Computed values

Calculations on rock salt-type GaN:Sr,Zr (4.17% Sr, 4.17% Zr, relative to all cations) (fully relaxed, single Ga44Sr2Zr2N48 SQS) with r²SCAN+rVV10 yield an effective coordination number (ECN) of N of 5.7 and a mean bond length of nitrogen atoms of 2.120 Å.
With r²SCAN+rVV10, we obtain for vacancy-compensated Zr-doped Al0.75Sc0.25N in the layered hexagonal phase, kept flat, with 6.25% Zr and 2.08% vacancies per cation site (on a wurtzite-phase (0001) template at 0% epitaxial strain, single quasirandom Al32Sc12Zr3N48 supercell) an effective coordination number (ECN) of N of 3.6 and a mean bond length of nitrogen atoms of 1.912 Å.